Simulation summary

Mg₆ZnIn₅ (P2/m, monoclinic) | r²SCAN | yellowness (b*): 0.00
Mg2Rh5GeB2 (P4/mbm) | r²SCAN | a*: -1